monoclinic HfO2 (P21/c), F on O's site next to interstitial H, charge +1, spin 1/2, on the O site with 3 Hf at a mean 2.08 Å, about C1 symmetry, nucleus: Hf with 7 O at 2.05 to 2.27 Å, 5.66 Å from the atom with the most spin; HSE (remark: this charge is never the stable one); net spin on the atom (in its Voronoi cell): 0.009 electrons; net d spin on the atom (in its PAW sphere): 0.008 electrons
gas-phase dissociative ionization e⁻ + Zr(NHMe)4 → Zr(NHMe)3⁺ + NHMe + 2 e⁻; PBE0-D3(BJ)//ωB97X-D3(BJ) (remark: not checked against measurements); thermochemical threshold energy at 0 K: 9.11 eV
gas-phase EI fragmentation CoBr(CO)2 + e⁻ → [Co(CO)2]⁺ + Br + 2e⁻; r2SCAN-D4//ωB97X-D3(BJ) (remark: not checked against measurements); thermochemical threshold energy at 0 K: 10.71 eV
solid C14H36N8Si (SMILES CN(C)C(=N[Si](N=C(N(C)C)N(C)C)(N(C)C)N(C)C)N(C)C), hypothetical molecular crystal isostructural with its germanium counterpart, space group P21/c, 4 formula units per primitive cell; PBE0-D4//rev-vdW-DF2 (remark: the same calculation in rev-vdW-DF2 missed its lab check on differences between like compounds); static sublimation energy (no vibrations): 108.2 kJ/mol; sublimation enthalpy at 298 K (estimated as the static energy minus 2RT): 103.2 kJ/mol; D4 dispersion part of the static sublimation energy: 124.9 kJ/mol
gas-phase reaction e + MoOCl2 → MoOCl + Cl⁺ + 2e; PBE0-D3(BJ)//ωB97X-D3(BJ) (remark: not checked against measurements); thermochemical threshold energy at 0 K: 17.35 eV
AlSb (F-43m), substitutional P impurity at the Sb site, charge-neutral; PBEsol (partly with r2SCAN force constants) + T-matrix (remark: not checked against measurements); resonant phonon-scattering frequency: 2.9 THz
amorphous In-Ga-Zn oxide (In:Ga:Zn = 5:1:6), Zn atom (bonded to 4 O at 1.91 to 2.22 Å), defect-free, quenched sample 1; LAK on r2SCAN geometries (remark: such values missed their lab check; a learned potential made the glass); quadrupole coupling C_Q of ⁶⁷Zn: 27.7 MHz
aqueous-phase scission of the silicon–oxygen bond in Si(OH)3-OSiH3 (a molecular model for SiO2) by H2O2 (whose oxygen–oxygen bond stays intact), explicit solvation by 3 further H2O, 1 mol dm⁻³ etchant, by an associative mechanism; ωB97M-V/SMD//B3LYP-D4 (remark: this method missed its lab check; in ωB97M-V/SMD it lies below a neighboring minimum, so is no barrier from that side); Gibbs energy of the first transition state relative to the separated reactants (Si-O forms and H transfer, 25 °C): 69.7 kJ/mol
single F atom inserted into amorphous Mo2C, mean across supercells, equilibrium occupancy θ = 0.5 at the most stable site, ideal F2 gas; r²SCAN (remark: not checked against measurements; a most stable site has a host atom moved to another place, and a lower one may have been missed; a site's energy may be too low, if the glass itself settled; a learned potential made the glass); log10 of the gas pressure in bar (25 °C): -57.3; log10 of the gas pressure in bar (100 °C): -44.1; log10 of the gas pressure in bar (400 °C): -20.7
bare W(110), (cyclopentadienyl)tris(dimethylamido)hafnium adsorbed on a full inhibitor layer of 2,2,6,6-tetramethyl-3,5-heptanedione (enol) (bound by Hthd → C11H19O2* + ½ H2; 1.3 per nm²), less one molecule per cell,, 1.48 nm² cell; transition-state theory on r2SCAN+rVV10 (remark: not checked against measurements; with estimated vibrations); Arrhenius activation energy of molecular desorption (250 °C): 2.90 eV; log10 of the prefactor of molecular desorption in s⁻¹ (250 °C): 24.0; log10 of the rate constant of molecular desorption in s⁻¹ (150 °C): -10.6; log10 of the rate constant of molecular desorption in s⁻¹ (250 °C): -4.0; log10 of the rate constant of molecular desorption in s⁻¹ (350 °C): 0.5
TiOCl2(OH)2(H2O)²⁻ (aq), singlet state, octahedral geometry; ωB97M-V/SMD//B3LYP-D4 with 12 explicit outer waters (remark: a species often fell apart among outer waters); total intrinsic atomic orbital charge on the outer waters: -0.36 e
bare (0001) surface of α-Al2O3, etch step *OH + *OH → *O + H2O(g) (H2O forming from OH and a neighbouring OH; once the site has reacted with 2 HBr), periodic slab with a lateral area of 1.37 nm²; RPBE//r2SCAN+rVV10 (remark: not checked against measurements; may include halogens' moves to other cations; other bonds change too; the initial surface may have a lower form); reaction energy (to the separated products, at the best site found): 1.51 eV
gaseous SiH2(NHtBu)⁻, singlet, anion of: (tert-butylamido)dihydridosilicon; ωB97X-D3(BJ); Hirshfeld charge on the Si atom: -0.29 e; Hirshfeld charge on each lone H on the central Si: -0.16 e; Hirshfeld charge on the tert-butylamido ligand: -0.39 e
O_i defect in amorphous In-Ga oxide, cation ratio In:Ga = 1:1, at a site where it rests at charge 0 as a peroxide ion, with O bonded to In at 2.17 Å, In at 2.19 Å, and O bonded to Ga at 1.96 Å, Ga at 2.20 Å, In at 2.29 Å; HISS (remark: a learned potential made the glass; not checked against measurements, and a related check on crystals missed; a single hole may be bound too weakly; one site in one model); effective correlation energy U: -1.21 eV
fragmentation of gas-phase Co(SiCl3)(CO)3⁺ to SiCl3⁺ and neutral Co(CO)3; ωB97M-V//ωB97X-D3(BJ) (remark: not checked against measurements; the double hybrid and the other functionals disagree); dissociation energy at 0 K: 2.68 eV
ZnInGaO4 (R3m), interstitial Mg, ordered model, charge +2; GGA-PBEsol; distance from Mg to O (the nearest O): 2.04 Å; stretching force constant between Mg and O (the nearest O): 3.3 eV/Å²; distance from Mg to O (the 2nd to 3rd nearest O): 2.05 Å; stretching force constant between Mg and O (the 2nd to 3rd nearest O): 3.0 eV/Å²; distance from Mg to O (the 4th to 6th nearest O): 2.27 Å; stretching force constant between Mg and O (the 4th to 6th nearest O): -0.5 eV/Å²